Computed values

At the one-shot HSE06 on r²SCAN+rVV10 orbitals and geometries level, a free-standing (111) film of 4 cation layers cut from brookite (Pbca) TiO2 (indexed on a 9.2 × 5.4 × 5.1 Å cell, with 7 H2O taken up on each face per 74 Å² cell) (remark: not checked against measurements; some molecules are loosely bound and turn easily; sensitive to the arrangement of H; one-shot gaps come out too wide in this compound; the k-mesh can miss a band edge) shows an electron affinity referenced to the mean vacuum level of the two surfaces of 3.31 eV and a calculated band gap (counting any surface states) of 4.40 eV.
At the one-shot HSE06 on r²SCAN+rVV10 orbitals and geometries level, a freestanding HfO2 membrane with (111) faces and 6 cation layers, derived from the polar oIII polymorph (Pca2_1) (polar axis [001], adsorbed species: OH⁻ (positive face) and H⁺ (negative face), 1 each per 45 Å²) (remark: not checked against measurements; sensitive to the arrangement of H; the k-mesh can miss a band edge) shows an electron affinity from the bulk CBM at the positive polar surface of 1.58 eV and an Eea relative to the bulk conduction-band edge (negatively polarised face) of 1.02 eV.